Calculated properties

When Rh₂CoSn(100) [I4/mmm] (6.0 Å thick film) is calculated with DFT (LDA), the N(E) within ~0.2 eV of EF is 1.507 states/eV per atom, the spin polarization near EF is -55.22 % and the highest spin moment of any atom is 1.741 Bohr magnetons.